tetragonal NiCo₄ [I4/mmm] was studied in PET-OMat-S (machine-learned potential), where its wavenumber of the lowest-lying optical phonon at the Brillouin zone centre (negative if imaginary) equals 130.3 1/cm. Within r²SCAN+D3(BJ), C28H22O2S4 [P21/c] is found to have a wavenumber of the lowest-lying optical phonon at the Brillouin zone centre (negative if imaginary) of 19.10 1/cm. Within rVV10, triclinic Pt₂NiPdTe₈ [P-1] is found to have a wavenumber of the lowest-lying optical phonon at the Brillouin zone centre (negative if imaginary) of 59.44 1/cm. Within rVV10, orthorhombic C₆H₁₀N₂O₄ [Ibam] (1.5 GPa) is found to have a wavenumber of the lowest-lying optical phonon at the Brillouin zone centre (negative if imaginary) of 79.21 1/cm. Within vdW-DF, hexagonal HfTaAl [P6₃/mmc] is found to have a wavenumber of the lowest-lying optical phonon at the Brillouin zone centre (negative if imaginary) of 71.08 1/cm. rhombohedral Sc₄Ag₂AuAl [R-3m] was studied in DFT (PBEsol), where its wavenumber of the lowest-lying optical phonon at the Brillouin zone centre (negative if imaginary) equals 47.10 1/cm. Within DFT (PBEsol), Mo3B4 [Immm] is found to have a wavenumber of the lowest-lying optical phonon at the Brillouin zone centre (negative if imaginary) of 103.5 1/cm. tetragonal Hg₃SeTe₂ [I-4m2] (2 GPa) was studied in DFT (PBEsol), where its wavenumber of the lowest-lying optical phonon at the Brillouin zone centre (negative if imaginary) equals 11.24 1/cm. NbMo [C2/m] was studied in DFT (PBEsol), where its wavenumber of the lowest-lying optical phonon at the Brillouin zone centre (negative if imaginary) equals 184.8 1/cm. rhombohedral PbZrN₂ [R-3m] was studied in SevenNet-0 (machine-learned potential), where its wavenumber of the lowest-lying optical phonon at the Brillouin zone centre (negative if imaginary) equals -131.8 1/cm. Within DFT (PBEsol), trigonal La₆Co₂Mn [P-31m] is found to have a wavenumber of the lowest-lying optical phonon at the Brillouin zone centre (negative if imaginary) of -87.66 1/cm. rhombohedral Al₇As₄Sb₃ [R3] was studied in DFT (PBEsol), where its wavenumber of the lowest-lying optical phonon at the Brillouin zone centre (negative if imaginary) equals 74.39 1/cm, its one-third of the trace of the high-frequency dielectric tensor equals 10.82 and its long-wavelength index of refraction (isotropic average) equals 3.290.